DFT-r2SCAN gives orthorhombic Mn4N3 (Cmmm, no. 65) a shear modulus of 103 GPa and an E-modulus of 246 GPa. r2SCAN+rVV10 predicts that monoclinic Bi3Se2S2 (C2/m, no. 12) has a shear modulus of 8 GPa and an E-modulus of 22 GPa. DFT-r2SCAN gives orthorhombic ScGa2 (Imma, no. 74) a shear modulus of 55 GPa and an E-modulus of 137 GPa. DFT-r2SCAN predicts that monoclinic Gd8RhTa7O32 (C2, no. 5) has a shear modulus of 74 GPa and an E-modulus of 193 GPa. r2SCAN+rVV10 gives rhombohedral CuIrTe2 (R-3m, no. 166) a shear modulus of 40 GPa and an E-modulus of 101 GPa. DFT-r2SCAN predicts that AgBi11Ta4O28 (P1) has a shear modulus of 52 GPa and an E-modulus of 132 GPa. DFT-r2SCAN predicts that cubic Li3PO4 (P-43m, no. 215) has a shear modulus of 48.9 GPa and an E-modulus of 122 GPa. DFT-r2SCAN gives hexagonal YPtAs (P-6m2, no. 187) a shear modulus of 39 GPa and an E-modulus of 106 GPa.